Within WC, MoW2S9 (Cmmm) is found to have a density of states within about 0.4 eV of the Fermi level of 0.615 states/eV per atom.